Q: What does r2SCAN+rVV10 give for PdSe3Te (P-1, triclinic)?
A: The electron mass (at 15° from [101]) is 0.24 m_e, the electron mass (at 6° from b) is 0.37 m_e and the electron mass (at 22° from [10−1]) is 0.57 m_e.

Task: estimate the r2SCAN+rVV10 result for AsSr (Pbca, orthorhombic).
Answer: electron mass (along c) 0.34 m_e, electron mass (along a) 0.35 m_e and electron mass (along b) 0.73 m_e

Task: estimate the r2SCAN+rVV10 result for TlSmS2 (R-3m).
Answer: electron mass (in the ab plane) 0.59 m_e and electron mass (along c) 9.0 m_e

Task: estimate the r2SCAN+rVV10 result for AsBa3N (P63/mmc, hexagonal).
Answer: electron mass (in the ab plane) 0.31 m_e and electron mass (along c) 1.2 m_e